DFT results

- 6H-silicon carbide: non-SCC DFTB (tight binding) relative energy vs. the R3m polymorph -0.32 meV/atom